Simulation summary

Calculations on Au<sub>3</sub>Cu<sub>2</sub>Sn [R32] with DFT-HSE06 (remark: without LO-TO splitting) yield a highest Γ-point phonon frequency of 200 cm^-1. With DFT-PBEsol, we obtain for Sc<sub>2</sub>ZrIn [P4/mmm] (-1% (001) biaxial strain) (remark: without LO-TO splitting) a highest Γ-point phonon frequency of 210 cm^-1. Calculations on MgHfPtZn [F-43m] (+1.5% biaxial strain in the (001) plane) with DFT-HSE06 (remark: without LO-TO splitting) yield a highest Γ-point phonon frequency of 276 cm^-1. With SevenNet-l3i5 (machine-learned potential), we obtain for Sc<sub>2</sub>O<sub>2</sub>Se [P-3m1] (under uniaxial strain of -3% in the [0001] direction, other dimensions fixed) (remark: without LO-TO splitting) a highest Γ-point phonon frequency of 501 cm^-1. With MACE-MPA-0 (machine-learned potential), we obtain for LaBi2O4Br [P4/mmm] (remark: without LO-TO splitting) a highest Γ-point phonon frequency of 491 cm^-1. Calculations on LiZnGe [F-43m] with SevenNet-l3i5 (machine-learned potential) (remark: without LO-TO splitting) yield a highest Γ-point phonon frequency of 421 cm^-1. With PET-OMAD-S (machine-learned potential), we obtain for CaIrRuSi<sub>2</sub> [I-4m2] (remark: without LO-TO splitting) a highest Γ-point phonon frequency of 404 cm^-1. With rev-vdW-DF2, we obtain for ZrMnCoGe [F-43m] (+3% (001) biaxial strain) (remark: without LO-TO splitting) a highest Γ-point phonon frequency of 242 cm^-1.